DFT results

| formula | case | method | remark | segregation energy from the sixth atomic layer to the top atomic layer, negative if favourable [eV] | energy change on moving the atom from the sixth layer to the second layer [eV] | segregation energy from the 6th to the 3rd atomic layer, negative if favorable [eV] | fourth-layer segregation energy, referenced to the sixth layer, negative if favourable [eV] |
|---|---|---|---|---|---|---|---|
| clean GaP (110) facet | neutral As atom on P's site, slab model with a 1.25 nm² lateral cell | ωB97M-V//r2SCAN+rVV10 | r2SCAN+rVV10 missed its lab check | -0.24 | -0.01 | -0.04 | 0.00 |